According to r2SCAN meta-GGA, MnAu2 [I4/mmm] has a volume of 16.7 Å³ per atom.

According to r2SCAN meta-GGA, MgPt5 [Cmmm] has a volume of 15.2 Å³ per atom.

At the r2SCAN meta-GGA level, SrInSn2 [P4/mmm] shows a volume of 29.6 Å³ per atom.

At the r2SCAN meta-GGA level, GdOs2GeSi [I4mm] shows a volume of 17.4 Å³ per atom.

At the r2SCAN meta-GGA level, BaAu2Al2 [C2/c] shows a volume of 24.8 Å³ per atom.

According to r2SCAN meta-GGA, Rb2BaAs2O6 [C2/m] has a volume of 19.8 Å³ per atom.

At the r2SCAN meta-GGA level, ordered Hf0.5Zr0.5CuSn2 [P4mm] shows a volume of 19.9 Å³ per atom.

At the r²SCAN+rVV10 level, Rb2Pu2HfSe6 [C2/m] shows a volume of 32.3 Å³ per atom.